DFT results

Formula & Symmetry & System & experiment & Functional & Result \\
\hline
Ti$_4$C$_2$SbP & P$\bar{6}$m2 & germanium atom occupying an antimony lattice site (Ge$_\text{Sb}$), sublattice concentration 1/4 & - & PBEsol & density of states N(E) averaged over approximately E$_F$ ± 0.4 eV 0.444 states/eV per atom \\
cubic lanthana & - & - & a = 11.42 Å (cubic, Mn2O3 type) & r2SCAN & unit-cell parameter a 11.37 Å \\